Calculated properties

crystal  symmetry  theory  r2SCAN orbital moment on the atom with the largest magnetic moment [μB]
Mn(NH3)2I2  Pbam, no. 55  r2SCAN with spin-orbit coupling in second variation  0.011